Simulation summary

transition-state theory on r2SCAN+rVV10 predicts that the reaction O-AlMe(OiPr)* + NH2 → O-Al(OiPr)(CH2)* + NH3 (hydrogen abstraction by a radical; following O-H* + AlMe2(OiPr) → O-AlMe(OiPr)* + CH4; the grafted Al is bonded to one O and one OH of the surface) on (101) surface of α-cristobalite SiO2 with 4.9 Q³ silanols per nm² (periodic cell with a 1.63 nm² cross section) (remark: not checked against measurements; a higher saddle may lie on the way; a lower path may exist; depends by tenths of an eV on whether the radical is hydrogen-bonded; depends on whether the radical takes a hydrogen bond) has a log10 of the rate constant of crossing the barrier in s⁻¹ (from the adsorbed state, 300 °C) of 6.8 and a log10 of the rate constant of crossing the barrier in s⁻¹ (from the adsorbed state, 400 °C) of 7.8.